Simulation summary

In3Rh4Ti(001) slab (I4/mmm), top layer a half layer of In, then 2 Rh by r2SCAN -> electron work function 3.84 eV
InNb4Ti(110) slab (Cmmm), top layer Nb, then Nb and Ti by r2SCAN -> electron work function 3.89 eV
Ca4OP2(101) slab (I4/mmm), top layer a half layer of CaO, then Ca by r2SCAN -> E_CBM − ESS (lowest unoccupied surface state) 0.14 eV, direction-averaged surface stress (tensile positive) 0.3 N/m
Ag2CaO4 (I41/a), silver monovacancy (V_Ag), μi fixed by the host's decomposition phases by r²SCAN with HSE06 band edges -> charge-state -3 formation energy (EF at the VB maximum) 11.16 eV
O3ScY (Ibca), hydrogen at an interstitial site (H_i) by HSE06 -> (+/-) CTL above the VBM 3.70 eV, (+/-) CTL below the CBM 1.94 eV
cubic Sc2O3 (Ia-3), F on O's site next to N on O's site by PBE0 -> binding energy (F_O[+] + N_O[2+] → (F_O-N_O)[3+], isolated defects minus complex) -0.33 eV, binding energy (F_O[+] + N_O[+] → (F_O-N_O)[2+], isolated defects minus complex) -0.09 eV, binding energy (F_O[+] + N_O[0] → (F_O-N_O)[+], isolated defects minus complex) 0.10 eV, binding energy (F_O[+] + N_O[-] → (F_O-N_O)[0], isolated defects minus complex) 0.34 eV, binding energy (F_O[0] + N_O[-] → (F_O-N_O)[-], isolated defects minus complex) 0.05 eV, binding energy (F_O[-] + N_O[-] → (F_O-N_O)[2-], isolated defects minus complex) -0.21 eV
ZrSnBi (P4/nmm), (001) surface, ending in Bi over Zr by r²SCAN+rVV10 -> specific surface energy 0.83 J m⁻²
BiO4Y (P2/c), hydrogen at an interstitial site (H_i) by HSE06 -> (+/0) CTL above the VBM 2.15 eV, (+/0) CTL below the CBM 0.01 eV